{"formula": "SrPbSiO5", "sg": "C2/c", "case": "(100) surface, on: anion", "xc": "DFT (r2SCAN)", "anion-site hydrogen adsorption energy ΔE_ads [eV]": -1.36}
{"formula": "Sn5Se4", "sg": "P21/c", "xc": "hybrid DFT (HSE06)", "computed Eg^dir [eV]": 0.76}
{"formula": "ScAl2B4", "sg": "R-3m", "xc": "DFT (r2SCAN)", "bulk modulus K [GPa]": 167}
{"formula": "Mn2SnO6", "sg": "P-31m", "xc": "DFT (r2SCAN)", "magnetic moment per atom [μB/atom]": 0.00}
{"formula": "Hg4SeS3", "sg": "P-43m", "xc": "hybrid DFT (HSE06)", "magnetic moment per atom [μB/atom]": 0.00}
{"formula": "RbGa4O(OH)3F8", "sg": "P1", "case": "(211) surface", "xc": "DFT (r2SCAN)", "surface energy [J/m²]": 0.47}
{"formula": "EuZn7V16O48", "sg": "C2/m", "case": "(001) surface", "xc": "DFT (r2SCAN)", "surface energy [J/m²]": 0.62}
{"formula": "LaLu14AgBi16O48", "sg": "P1", "case": "spin-paired calculation", "xc": "r2SCANh", "computed bandgap energy [eV]": 1.80}
{"formula": "KZr8Ge8Sb4Te4", "sg": "Cmmm", "xc": "r2SCAN+rVV10", "ρ_calc [g/cm^3]": 6.58, "energy above the convex hull of competing phases [meV atom⁻¹]": -3, "cohesive energy [eV/atom]": 4.93, "density of states at the Fermi level [per eV per atom]": 0.24}
{"formula": "PdP4F12", "sg": "I-43m", "case": "(211) surface", "xc": "r2SCAN+rVV10", "surface energy [J/m²]": 0.12}
{"formula": "Mg9Zn10SnTe20", "sg": "I-4", "xc": "DFT (r2SCAN)", "ρ_calc [g/cm^3]": 4.65, "energy above the convex hull of competing phases [meV atom⁻¹]": 39, "cohesive energy [eV/atom]": 2.71}
{"formula": "NbAs", "sg": "Pmmn", "xc": "DFT (r2SCAN)", "ρ_calc [g/cm^3]": 7.98, "energy above the convex hull of competing phases [meV atom⁻¹]": 34, "cohesive energy [eV/atom]": 5.41, "density of states at the Fermi level [per eV per atom]": 0.25, "experiment": "NbAs (tetragonal, I41md): density = 7.93 g/cm³"}